organosilicate glass (SiCOH) with one methyl group to three Si (modelled as Si30C10O55H30), reaction Si-CH3 + H2S → Si-SH + CH4 of one molecule with one Si-CH3 bond, at one 1.83 Å bond picked as typical, with the attacked Si bonded to 3 O and 1 C, and the leaving C to 3 H and 1 Si at angles of 110°, 111° and 112° to the bond, at the transition state by r²SCAN+rVV10 (remark: the glass is a bond-switching model) → Bader charge on Si at the site of attack 3.12 e, leaving C Bader charge -0.56 e, QTAIM charge of the molecule's S atom -0.46 e, Bader charge on the transferred H atom 0.14 e
H-containing amorphous SiOCN (11 at.% H, simulated as Si40O40N18C10H14), reaction Si-N + H2S → Si-SH + H-N of one molecule with one Si-N bond, at one 1.74 Å bond picked as typical, with the attacked Si bonded to 3 O and 1 N, and the leaving N to 1 H and 2 Si at angles of 107° and 139° to the bond, in the product by r²SCAN+rVV10 (remark: the glass is a bond-switching model; the attacked bond doesn't fully break) → Bader charge on Si at the site of attack 3.10 e, leaving N Bader charge -1.65 e, QTAIM charge of the molecule's S atom -0.60 e, Bader charge on the transferred H atom 0.48 e